V₅Cr₃ (R32) | DFT-HSE06 | volume 12 Å³ per atom
MgTe (magnesium telluride) (R3m) | DFT-PBEsol | lowest optical phonon at the zone centre (negative if imaginary) 33.17 cm⁻¹ | mean lattice thermal conductivity at 300 K 7.744 W/(m K) | lattice thermal conductivity across the c axis at 300 K 7.765 W/(m K) | lattice thermal conductivity along the c axis at 300 K 7.703 W/(m K) | mean lattice thermal conductivity at 300 K with a single isotope of each element 7.949 W/(m K)
Hf₂InGa (Amm2) | DFT-r2SCAN | density of states within about 0.2 eV of the Fermi level 0.516 states/eV per atom | mean Fermi velocity 6.009 10⁵ m/s | Drude plasma energy (mean over directions) 5.093 eV | resistivity times mean free path, ρλ (mean over directions) 12.26 10⁻¹⁶ Ω m²
MgTiCu₂Ga₂ (P-3m1) | DFT-r2SCAN | phonon-limited resistivity at 300 K 14 μΩ cm
HgZn₃S₄ (P3m1) | PET-OMAD-S (machine-learned potential) | formation energy -0.6 eV per atom
MgRh5 (R32), +2.4% biaxial strain in the (0001) plane | DFT-HSE06 | volume 14 Å³ per atom
Ti₄AsN₂S (P-6m2) | DFT-r2SCAN | volume 12 Å³ per atom
LiMoOsAl (F-43m) | DFT (LDA) | formation energy -0.3 eV per atom
Zn₅S₂SeTe₂ (C2/m) | DFT-PBEsol | density of states within about 0.2 eV of the Fermi level 0.184 states/eV per atom
MgGa₂Se₄ (magnesium gallium selenide) (R-3m), on the lattice of MgAl2Se4 | DFT (LDA) | lowest optical phonon at the zone centre (negative if imaginary) 35.14 cm⁻¹
HgGa₄P₄S (R3m) | DFT-HSE06 | formation energy -0.5 eV per atom
KNaTiF₆ (P312), +1% biaxial strain in the (10-10) plane | DD-RSH-CAM | theoretical band gap 12.6 eV